## aqueous oxidation of the Si-H bond of Si(OSiH3)(SiH3)(OH)-H (a cluster model of silicon with oxygen) by H2O2, reactants plus 3 explicit H2O, etchant conc. 1 M, multistep oxidative route
LC-ωPBE-D3(BJ)/SMD//B3LYP-D4 results
remark: this method missed its lab check
overall free-energy barrier ΔG‡ (25 °C, largest climb from the reactants or any earlier minimum): 136.7 kJ/mol
log10 of the Eyring rate constant per bond (s⁻¹) at 25 °C and 1 M etchant: -11.2

## reaction of the F⁻ anion with Si(OSiH$_3$)(OH)$_2$–OH (model compound for SiO$_2$) that cleaves the Si–O linkage in water, 3 added explicit waters, c(etchant) = 1 mol/L, along the associative path
r2SCAN-D4/SMD//B3LYP-D4 results
remark: this method missed its lab check
overall free-energy barrier ΔG‡ (25 °C, largest climb from the reactants or any earlier minimum): 67.9 kJ/mol
log10 of the Eyring rate constant per bond (s⁻¹) at 25 °C and 1 M etchant: 0.9

## the aqueous cleavage of the Si-Si bond of Si(SiH3)2(OH)-SiH3 (a cluster model of silicon) by F⁻ with NH4⁺, 3 further explicit waters, etchant at 1 mol/L, its parts already together, an alternative to the lowest path found, direct path with no adduct
ωB97M-V/SMD//B3LYP-D4 results
remark: this method missed its lab check; rough, as a constrained structure stands in for a saddle
overall free-energy barrier ΔG‡ (25 °C, largest climb from the reactants or any earlier minimum): 72.2 kJ/mol

## H$_3$O⁺-promoted hydrolysis of the Si–N bond of the Si3N4 model cluster Si(NHSiH$_3$)$_2$F-NHSiH$_3$ in water, plus 3 explicit H2O, etchant conc. 1 M, proceeding associatively on a path other than the lowest found
LC-ωPBE-D3(BJ)/SMD//B3LYP-D4 results
remark: this method missed its lab check; ωB97M-V's Si-N barriers are far below those from measured etch rates
overall free-energy barrier ΔG‡ (25 °C, largest climb from the reactants or any earlier minimum): 53.8 kJ/mol

## the aqueous cleavage of the Si-O bond of Si(NH2)(OH)2-OSiH3 (a cluster model of silicon oxynitride) by HF with H3O⁺, 3 further explicit waters, etchant at 1 mol/L, its parts already together, an alternative to the lowest path found, associative path
r2SCAN-D4/SMD//B3LYP-D4 results
remark: this method missed its lab check
overall free-energy barrier ΔG‡ (25 °C, largest climb from the reactants or any earlier minimum): 57.0 kJ/mol

## aqueous cleavage of the Si-O bond of Si(OH)2F-OSi(OH)3 (a cluster model of SiO2) by water (helped by NH4⁺), 3 added explicit waters, c(etchant) = 1 mol/L, along the associative path
LC-ωPBE-D3(BJ)/SMD//B3LYP-D4 results
remark: this method missed its lab check
overall free-energy barrier ΔG‡ (25 °C, largest climb from the reactants or any earlier minimum): 57.6 kJ/mol
log10 of the Eyring rate constant per bond (s⁻¹) at 25 °C and 1 M etchant: 2.7

## aqueous cleavage of the Si-H bond of SiH(SiH3)2-H (a cluster model of silicon) by OH⁻ with N(CH3)4⁺, extra explicit H2O: 3, etchant: 1 mol/L, preassociated, mechanism: associative
LC-ωPBE-D3(BJ)/SMD//B3LYP-D4 results
remark: this method missed its lab check; rough, as its top isn't a saddle
overall free-energy barrier ΔG‡ (25 °C, largest climb from the reactants or any earlier minimum): 71.9 kJ/mol
log10 of the per-bond transition state theory rate in s⁻¹ at 25 °C with 1 M preformed etchant complex: 0.2

## Si–N bond rupture upon H$_3$PO$_4$ attack on the silicon nitride model compound Si(NH$_2$)$_2$F-NHSiH$_3$ in aqueous media, no further explicit waters, etchant at 1 mol/L, an alternative to the lowest path found, associative path
LC-ωPBE-D3(BJ)/SMD//B3LYP-D4 results
remark: this method missed its lab check; ωB97M-V's Si-N barriers are far below those from measured etch rates
overall free-energy barrier ΔG‡ (25 °C, largest climb from the reactants or any earlier minimum): 58.1 kJ/mol

## oxidation of the Ge–Ge bond in the Ge model cluster GeH$_2$F-GeH$_3$ by aqueous H$_2$O$_2$, +3 explicit H2O, 1 M etchant, 1-step oxidation, alternative to the lowest route found
PBE0-D3(BJ)/SMD//B3LYP-D4 results
remark: this method missed its lab check; ωB97M-V's barriers for Ge and SiGe are far above those from measured etch rates
overall free-energy barrier ΔG‡ (25 °C, largest climb from the reactants or any earlier minimum): 123.9 kJ/mol

## hydrolysis of the Si–Cl bond of SiH$_3$-Cl in water, associative reaction in pure water with 3 more waters included explicitly
ωB97M-V/C-PCM//B3LYP-D4 results
remark: this method missed its lab check
overall free-energy barrier ΔG‡ (25 °C, largest climb from the reactants or any earlier minimum): 24.2 kJ/mol
lg(k/s⁻¹) per bond from Eyring theory in pure H2O at 25 °C: 8.6

## Si(OH)$_3$-OSiH$_3$ + HF$_2$⁻ + NH$_4$⁺ reaction (aqueous, Si-O cleavage, SiO$_2$ cluster model), extra explicit H2O: 3, etchant: 1 mol/L, preassociated, mechanism: associative
LC-ωPBE-D3(BJ)/SMD//B3LYP-D4 results
remark: this method missed its lab check
overall free-energy barrier ΔG‡ (25 °C, largest climb from the reactants or any earlier minimum): 53.8 kJ/mol
log10 of the per-bond transition state theory rate in s⁻¹ at 25 °C with 1 M preformed etchant complex: 3.4

## splitting of the Ge-Ge bond by NH$_3$ under aqueous conditions in the GeH$_2$(GeH$_3$)-GeH$_3$ cluster representing germanium, 3 additional explicit water molecules, 1 M etchant, direct pathway without adduct formation
ωB97M-V/SMD//B3LYP-D4 results
remark: this method missed its lab check; ωB97M-V's barriers for Ge and SiGe are far above those from measured etch rates
overall free-energy barrier ΔG‡ (25 °C, largest climb from the reactants or any earlier minimum): 154.5 kJ/mol
log10 of the Eyring rate constant per bond (s⁻¹) at 25 °C and 1 M etchant: -14.3
log10 of the bimolecular Eyring rate constant per bond (L mol⁻¹ s⁻¹, 25 °C, dilute limit): -14.3